[r2SCAN+rVV10] 6-cation-layer CeO2(100) slab (fluorite, Fm-3m) in vacuum, HCl coverage of 1 per 29 Å² on each side (remark: not checked against measurements; sensitive to the arrangement of H; the k-mesh can miss a band edge): ionisation energy (mean of both faces) = 7.82 eV, electron affinity (mean of both faces) = 5.99 eV, theoretical band gap (counting any surface states) = 1.82 eV
[harmonic transition-state theory on rev-vdW-DF2] cleavage of Si3H8* into SiH3SiHSiH3* + H* on a CoSi2(111) slab terminated by Si and pre-covered by 3.6 CO per nm², 1.12 nm² surface supercell (remark: this method missed its lab check on clean surfaces' barriers; an adsorbed state may be short-lived): log10 of the backward rate constant in s⁻¹ (300 °C, per site at unit coverages) = 3.5